Calculated properties

Y$_{2}$NiZnO$_{6}$ (space group #148) by MACE-MPA-0 (machine-learned potential) -> G$_{H}$ 27.52 GPa, Hill-averaged Young's modulus 77.86 GPa, C$_{11}$ 247.9 GPa, C$_{12}$ 150.0 GPa, C$_{13}$ 91.87 GPa, C$_{33}$ 223.8 GPa
Ir8Ni (space group I4/mmm) by GFN1-xTB (tight binding) -> G$_{H}$ 69.36 GPa, Hill-averaged Young's modulus 182.8 GPa, C$_{11}$ 285.9 GPa, C$_{12}$ 109.7 GPa, C$_{13}$ 109.2 GPa, C$_{33}$ 272.7 GPa
Sr$_{2}$SI$_{2}$ (space group #164) by PET-OMat-S+D3(BJ) (machine-learned potential) -> G$_{H}$ 10.74 GPa, Hill-averaged Young's modulus 27.34 GPa, C$_{11}$ 43.15 GPa, C$_{12}$ 12.71 GPa, C$_{13}$ 11.68 GPa, C$_{33}$ 27.03 GPa
AgPd$_{2}$Zn (space group #225), relaxed from Fm-3m by PET-MAD-S 1.6 (machine-learned potential) -> G$_{H}$ 25.13 GPa, Hill-averaged Young's modulus 70.81 GPa, C$_{11}$ 138.2 GPa, C$_{12}$ 125.4 GPa, C$_{44}$ 56.63 GPa, Poisson's ratio ν$_{H}$ in the Hill approximation 0.409